DFT-PBEsol predicts that cubic Lu<sub>3</sub>SnC in Pm-3m (geometry optimized at the r²SCAN level) has a product of bulk resistivity and electron mean free path, ρ₀λ, for constant mean free path of 20.6 ×10⁻¹⁶ Ω m². LAK predicts that rock-salt YAs in Fm-3m (r2SCAN structure) has a product of bulk resistivity and electron mean free path, ρ₀λ, for constant mean free path of 136 ×10⁻¹⁶ Ω m².